{"formula": "Sc3Ni2IrAl3", "sg": "P-62m", "xc": "r2SCAN", "nearest neighbours (Ni–Al) [Å]": 2.54, "nearest neighbours (Ir–Al) [Å]": 2.55, "nearest neighbours (Sc–Ir) [Å]": 2.76}
{"formula": "ZrFe6Al6", "sg": "Immm", "xc": "r2SCAN", "remark": "metallic, and in good metals electrons carry most of the heat", "bulk over shear modulus": 1.30, "longitudinal sound speed [km/s]": 6.83, "transverse sound speed [km/s]": 4.20, "mean sound speed [km/s]": 4.64, "Debye temperature [K]": 577, "minimum lattice thermal conductivity [W/(m K)]": 1.5}